Computed values

An ordered monolayer of the carboxylic acid C13H10O2 (R-COOH → RCOO* + ½ H2, R = biphenyl-4-yl) on bare Ir(111) substrate (surface density 5.24 molecules per nm², 2 in each cell) was studied in r2SCAN+rVV10 on rev-vdW-DF2 geometries (remark: not checked against measurements), where its work function of the uncoated surface equals 5.65 eV.